Tl2Ga2SeTeS2 (Pma2); GGA-PBEsol (remark: doubtful: the cell and its end members may not have kept one structure); energy of mixing from Tl2Ga2SeTe3 and Tl2Ga2SeS3 in the Pma2 structure 14.82 meV/atom